Simulation summary

NaBaNpCl6 (No. 163) by r2SCAN+rVV10 => atomic volume 31.6 A^3/atom
Ca2Ni4AlSn3 (No. 115) by r2SCAN meta-GGA => 400–700 nm absorption cross section per volume of a sphere in water in the small-particle limit 28 μm²/μm³, 700–1350 nm absorption cross section per volume of a sphere in water in the small-particle limit 6.5 μm²/μm³
Ca2Cu7Zn (No. 115) by r2SCAN meta-GGA => absorptive part of the interband relative permittivity at 0.5 eV 63, absorptive part of the interband relative permittivity at 0.75 eV 71, absorptive part of the interband relative permittivity at 1 eV 48, absorptive part of the interband relative permittivity at 1.25 eV 21, absorptive part of the interband relative permittivity at 1.5 eV 16, absorptive part of the interband relative permittivity at 2 eV 7.6
ScAuAs2 (No. 129) by r2SCAN meta-GGA => free-carrier plasma frequency 4.96 eV, square root of the mean-square Fermi velocity 7.44 ×10⁵ m/s, ρ_0 × λ 17.5 ×10⁻¹⁶ Ω m², lowest Drude plasma frequency 2.61 eV, maximum Drude plasma frequency 5.79 eV, electrical resistivity times electron mean free path (ρ·λ) for transport along the best axis 13.7 ×10⁻¹⁶ Ω m²